DFT results

Sc4N2Se3 (C2/m), (010) surface, 7.3 Å film by HSE → surface energy 1.06 J/m²
ordered In0.6Ga0.4As0.2Sb0.8 (Imm2) by GGA-PBEsol → elastic Debye temperature 220.7 K
Ta-V-Co-Cu compound TaVCo10Cu4 (Cmmm) by PET-OMat-S (machine-learned potential) → energy of formation 0.02 eV per atom
hafnium molybdenum nitride (Hf2MoN3) (P-6m2), neutral vacancy on the nitrogen sublattice (V_N) (site 2 of 3), 48-atom supercell, referenced to the pure elements by r²SCAN (remark: doubtful) → defect formation energy 1.08 eV
Nb-Fe-Pt compound NbFe4Pt5 (P4/mmm) by r²SCAN → density of states within about 0.2 eV of the Fermi level 0.644 states/eV per atom, spin polarisation near the Fermi level -37.46 %, largest spin moment on one atom 3.311 μB
HgAgCuSiSe2Te2 (Aem2) by GGA-PBEsol (remark: doubtful: the gap is so narrow that the bands may be inverted) → mean electron mass 0.04 electron masses
CsCl-type RuV by PBEsol+DMFT → largest lasting moment of a d shell in the paramagnet 0.419 μB, largest instantaneous moment of a d shell 1.881 μB
scandium cobalt antimonide (Sc4CoSb) (C2/c), neutral scandium-on-antimony antisite (Sc_Sb), 24-atom supercell, referenced to the pure elements by GGA-PBEsol → defect formation energy 3.18 eV
Sc3Ru2In3 (P31m) by r²SCAN → density of states within about 0.4 eV of the Fermi level 0.662 states/eV per atom
Sc-Zn-In compound ScZnIn2, slab model of the (001) surface, approximately 7 Å in thickness, {0001}-oriented with respect to the parent hexagonal axes by TM (remark: doubtful) → density of states within about 0.2 eV of the Fermi level 0.661 states/eV per atom
Mg3Sc3Pd2Au (P-62m) by r²SCAN → calculated band gap 0.00 eV
Mg-Ti-Rh compound Mg3TiRh4 (P4/mmm) by HSE → density of states within about 0.4 eV of the Fermi level 0.311 states/eV per atom
Ni2BiS (Pmma), sheet, 1 layer by r2SCAN+rVV10 → work function 4.28 eV
Sc-Pt-Ga-Al compound ScPtGaAl, slab model of the (110) surface, film thickness ~12 Å, plane indexed on the ordered lattice, Zr replacing the outermost Sc atoms by r²SCAN → work function 3.48 eV
La5Pb3Sb (P63/mcm), neutral La vacancy (7-fold site), 36-atom cell, from the pure elements by HSE (remark: doubtful: it includes the strain energy of another functional's geometry) → defect formation energy 3.06 eV
Cd4Pb3S5Se2 (P1), tin replacing lead (Sn_Pb) (site 3 of 3), site fraction 1/6 by DFT-LDA (remark: doubtful: it includes the strain energy of another functional's geometry) → substitution energy 0.19 eV
vanadium boride (V3B2) (P4/mbm), zinc replacing vanadium (Zn_V) (12-fold site), site fraction 1/18 by r²SCAN → lattice constant a 5.699 Å, lattice constant c 3.012 Å, mean distance from the doped site to its 12 nearest neighbours 2.516 Å, change in volume per atom 0.084 %
Ti-Ta-Co compound Ti5TaCo6, slab model of the (010) surface, slab thickness ca. 12 Å, Miller indices {110} in the underlying cubic lattice, Ir substitution at the outermost Co positions by GGA-PBEsol → work function 4.40 eV
Ti-Co-Ni-Al compound Ti4CoNiAl5 (Pm) by EAM (force field) (remark: doubtful: it relaxed to a cell whose proportions differ from the given one's by over 8%) → shear modulus (Hill average) 27.06 GPa, Young's modulus (Hill average) 70.99 GPa, highest zone-centre vibration of the computed cell 292.8 cm⁻¹, Poisson's ratio (Hill average) 0.312, longitudinal speed of sound in a polycrystal 4.948 km/s, transverse speed of sound in a polycrystal 2.587 km/s
In2Al2BAs5 (R3m) by HISS → calculated band gap 0.24 eV
Ta2WCN2 (P1), O substituting for N (site 2 of 2), 1 in 12 by r²SCAN → lattice constant a 2.892 Å, lattice constant b 5.158 Å, lattice constant c 5.224 Å, mean distance from the doped site to its 5 nearest neighbours 2.176 Å, change in volume per atom 0.195 %
Sc2RhGa3 (P63/mmc), Zn substituting for Ga, 1 in 18 by HSE → substitution energy 0.43 eV
Zr-Au-In compound ZrAuIn, slab model of the (10-10) surface, film thickness ~12 Å, plane indexed on the ordered lattice, Pd replacing the outermost Au atoms by r²SCAN → density of states within about 0.2 eV of the Fermi level 0.713 states/eV per atom
Co-Ni-Cu compound CoNiCu6 (P3m1), (11-20)-oriented surface, film 5.0 angstroms in thickness by r²SCAN → net moment 0.30 μB per atom